First-principles data

* PtAu<sub>2</sub> [#12]: EAM (force field) (remark: without LO-TO splitting) top zone-centre optical mode 136 cm⁻¹